With r2SCAN, we obtain for the Pd-Al-Sn compound Pd₅AlSn in P4/mmm, No. 123 a density of states at the Fermi level with spin-orbit coupling of 0.31 per eV per atom.

With r2SCAN, we obtain for TaNb4Rh5 in P4/mmm a density of states at the Fermi level with spin-orbit coupling of 0.78 per eV per atom and an atomisation energy per atom including spin-orbit effects of 6.38 eV per atom.

With r2SCAN, we obtain for the Ni-Pt-Cu compound Ni₂PtCu in I4/mmm, No. 139 a density of states at the Fermi level with spin-orbit coupling of 0.80 per eV per atom and an atomisation energy per atom including spin-orbit effects of 4.61 eV per atom.

With r2SCAN, we obtain for palladium bismuth selenide (Pd₅Bi₂Se₂) in C2/m, No. 12 a density of states at the Fermi level with spin-orbit coupling of 0.40 per eV per atom.

Calculations on AuHf₄GeN₂ in P6̄m2, No. 187 with r2SCAN yield a density of states at the Fermi level with spin-orbit coupling of 0.32 per eV per atom.

Calculations on Ta4Nb5Au in P4/mmm with r2SCAN yield a density of states at the Fermi level with spin-orbit coupling of 1.05 per eV per atom.

Calculations on Y2Co2IrB6 in Cmmm with r2SCAN yield a density of states at the Fermi level with spin-orbit coupling of 0.39 per eV per atom and an atomisation energy per atom including spin-orbit effects of 6.15 eV per atom.

With r2SCAN, we obtain for Sc5Pt6Al in Immm a density of states at the Fermi level with spin-orbit coupling of 0.49 per eV per atom and an atomisation energy per atom including spin-orbit effects of 5.77 eV per atom.

Calculations on the Sr-Ca-Ag-Sn compound Sr₂CaAg₃Sn₄ in P4̄m2, No. 115 with r2SCAN yield a density of states at the Fermi level with spin-orbit coupling of 0.47 per eV per atom.

Calculations on CoThGeN in P4/nmm, No. 129 with r2SCAN yield a density of states at the Fermi level with spin-orbit coupling of 0.29 per eV per atom.

Calculations on Au₃Ge₂Bi₂ in C2/m, No. 12 with r2SCAN+rVV10 yield a density of states at the Fermi level with spin-orbit coupling of 0.31 per eV per atom.

With r2SCAN, we obtain for the Sr-Zn-Sn compound Sr₅Zn₂Sn₅ in C2/m, No. 12 a density of states at the Fermi level with spin-orbit coupling of 0.36 per eV per atom.

Calculations on Pd₃NiZr₂HfAs₄ in Pm, No. 6 with r2SCAN yield a density of states at the Fermi level with spin-orbit coupling of 0.10 per eV per atom.

Calculations on the Fe-Ir-Al compound Fe₄IrAl₅ in Pmmm, No. 47 with r2SCAN yield a density of states at the Fermi level with spin-orbit coupling of 0.26 per eV per atom and an atomisation energy per atom including spin-orbit effects of 4.63 eV per atom.

With r2SCAN, we obtain for Pt₇GaGe₂Bi₂ in I4/mmm, No. 139 a density of states at the Fermi level with spin-orbit coupling of 0.57 per eV per atom.

With r2SCAN, we obtain for the W-Rh compound WRh₃ in Pmmn, No. 59 a density of states at the Fermi level with spin-orbit coupling of 0.86 per eV per atom and an atomisation energy per atom including spin-orbit effects of 6.10 eV per atom.

Calculations on Ni8PtSi4B2 in I-42m with r2SCAN yield a density of states at the Fermi level with spin-orbit coupling of 0.33 per eV per atom and an atomisation energy per atom including spin-orbit effects of 5.34 eV per atom.

Calculations on the Mn-Rh-Ir compound MnRhIr₂ in I4̄m2, No. 119 with r2SCAN yield a density of states at the Fermi level with spin-orbit coupling of 0.87 per eV per atom and an atomisation energy per atom including spin-orbit effects of 5.57 eV per atom.

With r2SCAN, we obtain for the Zr-Ir-Ga compound ZrIrGa₄ in Cmcm, No. 63 a density of states at the Fermi level with spin-orbit coupling of 0.33 per eV per atom.

With r2SCAN, we obtain for Mg2Pt2ZnSi in Ibam a density of states at the Fermi level with spin-orbit coupling of 0.35 per eV per atom and an atomisation energy per atom including spin-orbit effects of 3.95 eV per atom.

With r2SCAN, we obtain for the Ba-Au-Al compound Ba₂Au₇Al₁₂ in P6̄, No. 174 a density of states at the Fermi level with spin-orbit coupling of 0.32 per eV per atom.

With r2SCAN+rVV10, we obtain for AuBrF in Imma a density of states at the Fermi level with spin-orbit coupling of 0.19 per eV per atom.

Calculations on the Zr-Pt-Au compound ZrPtAu in I4mm, No. 107 with r2SCAN yield a density of states at the Fermi level with spin-orbit coupling of 0.36 per eV per atom.

Calculations on SnY₄SbSe₂ in P2/m, No. 10 with r2SCAN+rVV10 yield a density of states at the Fermi level with spin-orbit coupling of 0.25 per eV per atom.

With r2SCAN, we obtain for the Hf-Zr-Zn compound HfZrZn in Fmmm, No. 69 a density of states at the Fermi level with spin-orbit coupling of 0.77 per eV per atom and an atomisation energy per atom including spin-orbit effects of 4.54 eV per atom.

With r2SCAN, we obtain for the Mn-Pt compound MnPt₅ in P6̄2m, No. 189 a density of states at the Fermi level with spin-orbit coupling of 1.31 per eV per atom and an atomisation energy per atom including spin-orbit effects of 5.07 eV per atom.

With r2SCAN, we obtain for the Sc-Ti-Ir compound ScTi₃Ir₄ in P4/mmm, No. 123 a density of states at the Fermi level with spin-orbit coupling of 0.86 per eV per atom and an atomisation energy per atom including spin-orbit effects of 6.38 eV per atom.

With r2SCAN, we obtain for terbium palladium antimonide (TbPdSb) in P6₃/mmc, No. 194 a density of states at the Fermi level with spin-orbit coupling of 0.30 per eV per atom.

With r2SCAN, we obtain for the Ba-Rh-Pt-Zn compound Ba₈RhPt₂Zn in P2/m, No. 10 a density of states at the Fermi level with spin-orbit coupling of 0.53 per eV per atom.

With r2SCAN, we obtain for the Sr-Au-Ga compound SrAuGa₄ in Cmcm, No. 63 a density of states at the Fermi level with spin-orbit coupling of 0.24 per eV per atom.

Calculations on the Ag-Au compound Ag₈Au₃ in C2/m, No. 12 with r2SCAN yield a density of states at the Fermi level with spin-orbit coupling of 0.27 per eV per atom.

With r2SCAN, we obtain for the Mg-In-Sn compound Mg₃In₄Sn₂ in C2/c, No. 15 a density of states at the Fermi level with spin-orbit coupling of 0.38 per eV per atom.